{"formula": "Ti substituting for Ga near the a-HfO₂/a-InGa₃Zn₂O₈ interface", "case": "layer: amorphous InGa₃Zn₂O₈, distance from interface 2: 0.5 Å, bonded atoms: 4 O", "xc": "TASK", "remark": "one site in one model; one charge is only metastable; the glass itself may hold the carrier; includes a wider rearrangement of the stack; not converged with the cell's size", "thermodynamic transition level ε(+1/0) relative to the valence band maximum of amorphous InGa₃Zn₂O₈ [eV]": 3.25}
{"formula": "Sn substituting for Ga near the a-Al₂O₃/a-InGa₃Zn₂O₈ interface", "case": "layer: amorphous InGa₃Zn₂O₈, distance from interface 1: 0.7 Å, bonded atoms: 4 O", "xc": "HSE06", "remark": "one site in one model; a metastable level; the glass itself may hold the carrier; includes a wider rearrangement of the stack; not converged with the cell's size; this method missed its lab check", "thermodynamic transition level ε(0/-1) relative to the valence band maximum of amorphous InGa₃Zn₂O₈ [eV]": 2.28, "Ec − E(0/-1), amorphous InGa₃Zn₂O₈ [eV]": 0.58, "thermodynamic transition level ε(0/-1) relative to the valence band maximum of amorphous Al₂O₃ [eV]": 2.03, "Ec − E(0/-1), amorphous Al₂O₃ [eV]": 3.41}